* Mg2PtGaO6 (R3, #146), neutral vacant O site (Vac(O)) (site 2 of 2), 40-atom cell, from the pure elements: DFT-PBEsol ΔE_f 2.28 eV
* K3AlO3 (C2/m): DFT (LDA) theoretical largest gap near E_F 2.852 eV, theoretical energy of the lowest unoccupied state relative to the highest occupied state 2.852 eV
* Mg9Si5 (P63/m, #176), Ge on the Si site (Ge(Si)) (site 2 of 3), 1 in 10: DFT (r2SCAN) density of electronic states g(E) within roughly 0.4 eV on either side of the Fermi level 0.066 states/eV per atom
* ZrTi4VN6 (P1, #1), neutral vacant N site (Va(N)) (next to 3 Ti, 2 V and 1 Zr), 36-atom cell, from the pure elements: DFT-PBEsol ΔE_f 2.36 eV
* ordered CdS0.75Te0.25 (Pm, #6): DD-RSH-CAM theoretical largest gap near E_F 1.590 eV, theoretical energy of the lowest unoccupied state relative to the highest occupied state 1.590 eV
* PdAu6In2(010) slab (C2/m, #12), 6.2 Å film: hybrid DFT (HSE06) density of electronic states g(E) within roughly 0.2 eV on either side of the Fermi level 0.219 states/eV per atom
* Cu2ZrTe3 (C2/m, #12): hybrid DFT (HSE06) (remark: doubtful: the average over energy may be far from the value at the Fermi level itself, and can even change the other way) density of electronic states g(E) within roughly 0.4 eV on either side of the Fermi level 0.028 states/eV per atom
* Cs2U2O6BrCl (Pm): DFT (r2SCAN) relative permittivity ε_r (electronic contribution, averaged over directions) 3.369, static refractive index n(0) averaged over directions 1.836
* Ca2Cu3Ga (P63/mmc), (10-10) surface, 9.2 Å film: hybrid DFT (HSE06) theoretical bandgap energy 0.00 eV
* HfZr3V4C6N2 (Pm): hybrid DFT (HSE06) theoretical bandgap energy 0.00 eV
* ScGe3 (Cmcm, #63), neutral Ge-on-Sc antisite defect (Ge(Sc)), 32-atom cell, Ge-rich: DFT (r2SCAN) ΔE_f 2.77 eV
* arsenic selenide, S on the Se site (S(Se)) (3-fold site) in a sheet, 1 in 27: HISS (remark: doubtful) electron affinity (EA) 4.47 eV
* Au5Cu (P-62m), (10-10) surface, 17.0 Å film: hybrid DFT (HSE06) WF 4.90 eV
* Nb5Ru6Pt(001) slab (Immm, #71), 19.0 Å film: hybrid DFT (HSE06) density of electronic states g(E) within roughly 0.2 eV on either side of the Fermi level 0.481 states/eV per atom
* SnSeTe, Fe on the Sn site (Fe(Sn)) in a sheet, 1 in 8: r²SCAN+rVV10 cell parameter a 3.938 Å, z_max − z_min of the atomic positions 10.29 Å, average distance from the impurity site to the 6 nearest atoms 2.519 Å, per-atom area change ΔA/A_0 -1.232 %
* Pb3SnS4 (Amm2, #38), neutral Sn-on-S antisite defect (Sn(S)) (next to 5 Pb), 24-atom cell, from the pure elements: rev-vdW-DF2 ΔE_f 3.14 eV
* Si3Ge2Sn (I-4m2, #119): DFT (r2SCAN) enthalpy of formation 0.07 eV per atom
* Pt3Pd2Zn4(11-20) slab (P-3m1, #164), 6.4 Å film: PET-MAD-S 1.6 (machine-learned potential) surface energy 1.45 J m-2
* ordered Sc0.625In0.375N (Pmmm, #47), neutral vacant In site (Vac(In)) (site 3 of 3), 32-atom cell, from the pure elements: DFT (LDA) (remark: doubtful: it includes the strain energy of another functional's geometry) ΔE_f 4.84 eV
* Mg2Zn5Te7 (Imm2), neutral Mg vacancy, 28-atom cell, from the pure elements: DFT (LDA) (remark: doubtful: it includes the strain energy of another functional's geometry) ΔE_f 3.62 eV
* ZrGeSSe3 (Cmc21, #36), 2D slab, 2 layers: DFT (r2SCAN) theoretical bandgap energy 1.16 eV
* Ti6TaCo5(001) slab (Immm, #71), 18.9 Å film: DFT-PBEsol density of electronic states g(E) within roughly 0.2 eV on either side of the Fermi level 1.009 states/eV per atom, spin polarisation near the Fermi level 1.26 %, maximum local spin moment 0.232 μ_B
* ScCu4P2(11-20) slab (R-3m, #166), 5.9 Å film: HSEsol (remark: doubtful: it includes the strain energy of another functional's geometry) surface energy 1.42 J m-2
* Heusler MnCo2Si (Fm-3m, #225), Cd on the Mn site (Cd(Mn)), 12.5% Cd: DFT (r2SCAN) density of electronic states g(E) within roughly 0.4 eV on either side of the Fermi level 0.405 states/eV per atom, spin polarisation near the Fermi level 46.44 %, total spin moment per cell 35.02 μ_B, maximum local spin moment 3.190 μ_B
* BeGeAs2 (I-42d), (110) surface, 15.3 Å film: DFT (r2SCAN) theoretical bandgap energy 0.50 eV
* CaRhSiN (P4/nmm), (100) surface, 7.7 Å film: rVV10 WF 3.87 eV
* Rb2NaMnF6(100) slab (I4/mmm, #139), 8.8 Å film: hybrid DFT (HSE06) theoretical bandgap energy 3.62 eV
* ordered In0.5Ga0.5S (C2/c, #15): WC (remark: without LO-TO splitting) top zone-centre optical mode 386 cm⁻¹
* CdAt2 (R-3m, #166): DFT-PBEsol (remark: doubtful) hole effective mass m_h* harmonically averaged over directions 0.747 m_0
* BaSrPt2Al12 (I4/mmm, #139): PET-MAD-S 1.6 (machine-learned potential) average volume per atom 20.3 Å^3/atom
* Fr2AgAuCl6 (I4/mmm, #139): DFT-PBEsol hole effective mass m_h* harmonically averaged over directions 0.338 m_0, VRH shear modulus G 9.09 GPa, Hill Young's modulus E_H 23.19 GPa, C11 33.80 GPa, C12 16.43 GPa
* Rh2Pt (I4/mmm, #139), neutral vacant Rh site (Vac(Rh)), 27-atom cell, Pt-rich: DFT-PBEsol ΔE_f 1.68 eV